DFT results

Crystal; System; Functional; Remark; ¹⁷O NMR quadrupolar coupling parameter C_Q [MHz]; η (EFG)
InGaZnO4 in a low-density amorphous state at 4.75 g/cm³; "O atom (of a hydroxyl; neighbours Ga at 1.85 Å (which has 4 O), Zn at 1.93 Å (4 O); H at 1.014 Å; 1.01 Å from the defect) at interstitial H (charge -1; as a hydroxyl; nearest metals Ga at 2.3 Å, Zn at 2.5 Å, Ga at 2.7 Å, Ga at 2.8 Å and Zn at 3.0 Å)"; LAK on r2SCAN geometries; "such values missed their lab check; a learned potential made the glass; it may ionize in a larger cell; metals trap two of the electrons, and in HSE06 such forms are almost never as stable as charge +1; includes a lasting rearrangement of the glass"; 5.71; 0.41